Computed values

Q: What does DFT (r2SCAN) give for the P-4m2 phase of GaAlAs2 in which silicon substitutes for 6.25% of the arsenic atoms (1.4×10²¹ dopants per cm³) (ordered alloy phase, periodic dopants in the neutral charge state, undoped r2SCAN lattice vectors, spin-orbit effects omitted) (remark: not checked against measurements)?
A: The dopant scattering potential for holes (rms matrix element times cell volume, between states 0.78 Å⁻¹ apart and 0.23 eV from the band edge) is 100 eV Å³.